Computed values

At the rev-vdW-DF2 level, CrGaS2Br2 [Pmm2] shows a lattice constant a of 3.551 Å, a lattice parameter b of 4.819 Å and a c lattice constant of 7.965 Å. At the HSE06@PBE level, YAl2InN4 [P2/m] shows a calculated Eg of 2.59 eV.